InGdS2 [R-3m, no. 166] by PBEsol => B_0 46 GPa
AlRe5 [Cmmm, no. 65] by optB88-vdW => volume 15 Å3/atom
Co4Ir4Si3Ge [Pm, no. 6] by PET-OMat-S (machine-learned potential) => Voigt–Reuss–Hill shear modulus 90.27 GPa, Hill-averaged Young's modulus 239.5 GPa, Hill-averaged Poisson ratio 0.327, longitudinal wave velocity of the polycrystalline aggregate 5.244 km s⁻¹, speed of sound (shear waves, polycrystal) 2.660 km s⁻¹, elastic Debye temperature θ_D 381.5 K
Cd4S2SeTe [P3m1] by r2SCAN => calculated lowest direct band-gap energy E_dir 0.408 eV
FeHf3 [Cmcm, no. 63] by r2SCAN => volume 19 Å3/atom
YAuO2 [P63/mmc], +1% biaxial strain in the (0001) plane, other dimensions held by HSE06@PBE => calculated VBM–CBM gap 3.5 eV
B2 GaCo [Pm-3m, no. 221], +3.6% uniaxial strain along [001] by HSE06 => calculated VBM–CBM gap 0.0 eV
Ga4B3N6As [R3m, no. 160] by PET-OMat-S (machine-learned potential) (remark: without LO-TO splitting) => ω_max(Γ) 1110 cm-1